{"compound": "monoclinic BiIn3Te2", "space_group": "C2/m, no. 12", "method": "PET-OMAD-S (machine-learned potential)", "highest zone-center phonon frequency of the computed cell [cm-1]": 117.7}
{"compound": "rhombohedral ClY", "space_group": "R-3m, no. 166", "method": "HSE03", "remark": "doubtful: a missing or small moment may come from starting with too little spin, or none", "lowest optical phonon frequency at Γ (imaginary shown as negative) [cm-1]": -96.93}
{"compound": "cubic N4YZr3", "space_group": "Pm-3m, no. 221", "method": "PBEsol", "electronic density of states near the Fermi level (within about 0.2 eV) [states/eV per atom]": 0.289, "Voigt–Reuss–Hill shear modulus [GPa]": 163.1, "VRH-averaged elastic modulus E [GPa]": 400.1, "C11 [GPa]": 520.9, "C12 [GPa]": 105.3, "C44 [GPa]": 138.6}
{"compound": "trigonal Cd3S2Te4Zn3", "space_group": "P3m1, no. 156", "system": "strained +3.38% in shear between [1-100] and [0001]", "method": "HSE06", "lowest optical phonon frequency at Γ (imaginary shown as negative) [cm-1]": 21.62}